ZnBeTe2 in P-4m2 (+1.5% uniaxial strain along [001], other dimensions held) was studied in PET-OMAD-S (machine-learned potential), where its E_strain equals 1.415 meV/atom and its tension-positive uniaxial stress equals 1.195 GPa.

Within DFT-PBEsol, Pb2SnSe2Te in P-3m1 (+3% biaxial strain in the (10-10) plane) is found to have a lowest optical-branch frequency at the BZ center (negative for an imaginary mode) of -35.87 cm-1.